Simulation summary

TASK run on W_In + H near the a-Al2O3/bixbyite-In2O3(001) interface, 0.9 Å inside the bixbyite In2O3 layer, measured from interface 1 (remark: one site in one model; a metastable level in HSE06; the passivant doesn't stay bonded at the defect; its depth differs with its charge; the same calculation in HSE06 missed its lab check) finished: +2/+1 transition level above the VBM of bixbyite In2O3 = 1.68 eV